Calculated properties

Calculations on the etch step (*Ge)SiCl3 + Cl(g) → *Ge• + SiCl4(g) (Cl• breaking the last Si-Ge back bond, from the Si side; once the site has reacted with 2 Cl2; Ge in place of two of the site's Si neighbours) on Si(100)-(2×1):Cl with one Cl on each dimer atom (1.18 nm² cell) with HSE06-D3(BJ)//r2SCAN+rVV10 with a ωB97M-V cluster correction (remark: not checked against measurements; includes the strain of a crowded layer; without the halogen atom's spin-orbit coupling) yield an adsorption energy before reaction (negative if bound) of -0.20 eV.
With ωB97M-V//r2SCAN+rVV10, we obtain for the etch step (*O)Si(CH3)3 + SF4(g) → (*O)SiF(CH3)2 + CH3(SF3)(g) (SF4 replacing CH3) on TMS-capped α-cristobalite SiO₂(101) (2.4 OTMS/nm², 2.4 OH/nm²) (1.63 nm² cell) (remark: not checked against measurements) an adsorption energy before reaction (negative if bound) of -0.32 eV, a reaction energy (from the separated reactants to the separated products) of -1.93 eV, a reaction energy (from the separated reactants to the separated products, at the best site found) of -2.13 eV and a reaction energy (from the separated reactants to the adsorbed products, before desorption) of -2.55 eV.
Calculations on the reaction SiH2Cl2(g) → SiHCl2* + H* (dissociative adsorption) at the two atoms of one dimer (bare Ge and bare Ge) on bare Si(001)-2×1 slab with Ge substituted for all Si in the three topmost layers (2.36 nm² cell) with HSE06-D3(BJ)//r2SCAN+rVV10 (remark: not checked against measurements) yield an adsorption energy before reaction (negative if bound) of -0.55 eV and a reaction energy (from the separated reactants to the product) of -1.81 eV.
Calculations on the etch step ClF3(g) → ClF2 (near the surface, with no covalent bond to it) + F (held as an anion, near the surface but with no covalent bond to it), with none of the surface's bonds parted (the first reaction of ClF3 near the Si-N back bond (to *NH) of (*N)2(*NH)SiF) on β-Si₃N₄(0001) with 6.0 × 10^14 cm⁻² NH₂ and 6.0 × 10^14 cm⁻² NH (1.50 nm² cell) with r2SCAN+rVV10 (remark: not checked against measurements) yield an adsorption energy before reaction (negative if bound) of -0.55 eV and a reaction energy (from the separated reactants to the product) of -0.69 eV.
With HSE06-D3(BJ)//r2SCAN+rVV10, we obtain for the reaction SiH2(g) + H* → SiH3* (insertion in a surface bond) at a surface C atom at a step's edge on H-covered (0001) surface of the 4H polytype of SiC, with bilayer steps (2.62 nm² cell) (remark: not checked against measurements; a structure isn't fully relaxed) an adsorption energy before reaction (negative if bound) of -0.43 eV and a reaction energy (from the separated reactants to the product) of -2.53 eV.